Simulation summary

* Ag2HgI4 (I-4), -1.2% biaxial strain in the (001) plane: PBEsol (remark: doubtful) static relative permittivity 9
* Fe3Co (No. 65): LDA volume per atom 10 Å3/atom
* In4Te2SeS (No. 8), (100) in-plane biaxial strain of -2.25%: PBE ΔE vs. the undeformed cell 5.001 meV/atom, mean in-plane stress σ∥ (positive = tensile) -1.174 GPa
* Ta3Ru2Al3 (No. 25): PBEsol (remark: doubtful: it includes the strain energy of another functional's geometry) E_form -0.3 eV/atom
* TiTaAl6 (No. 65), (010) in-plane biaxial strain of +3%: PBEsol density of electronic states g(E) within roughly 0.2 eV on either side of the Fermi level 0.349 states/eV per atom, ΔE vs. the undeformed cell 24.44 meV/atom, mean in-plane stress σ∥ (positive = tensile) 7.881 GPa
* Ga2AlInAsBi3 (Cm): LDA E_form 0.0 eV/atom
* Ga2Al2P3As (No. 8), under uniaxial strain of +1.5% in the [001] direction: PET-OMAD-S (machine-learned potential) volume per atom 21 Å3/atom
* GaB2N3 (Fmm2): r2SCAN+rVV10 (remark: doubtful) a 6.403 angstrom